Computed values

a Ga vacancy with added H near the interface of Al2O3 on GaN(0001) (0.8 Å into the GaN from interface 1, the Ga face, (0001), of GaN against Al2O3) was studied in r2SCAN (remark: one site in one model; this method missed its lab check), where its N-H bond length, charge state -1 equals 1.028 Å, its harmonic wavenumber of the N-H stretching vibration for charge state -1 equals 3323 cm-1, its anharmonic N-H stretch LVM frequency, charge state -1 equals 3150 cm-1, its harmonic N–deuterium stretch wavenumber, q = -1 equals 2428 cm-1 and its ν_anh(N-D), charge -1 equals 2335 cm-1. a Ga vacancy with added 2 H near the interface of Si3N4 on the polar faces of Al0.25Ga0.75N (site in Al₀.₂₅Ga₀.₇₅N, distance to interface 1 = 3.2 Å, Al₀.₂₅Ga₀.₇₅N(0001) metal face next to Si₃N₄) was studied in r2SCAN (remark: one site in one model; this method missed its lab check), where its N-H bond length, charge state -1 equals 1.025 Å, its harmonic wavenumber of the N-H stretching vibration for charge state -1 equals 3358 cm-1, its anharmonic N-H stretch LVM frequency, charge state -1 equals 3189 cm-1, its harmonic N–deuterium stretch wavenumber, q = -1 equals 2454 cm-1 and its ν_anh(N-D), charge -1 equals 2363 cm-1.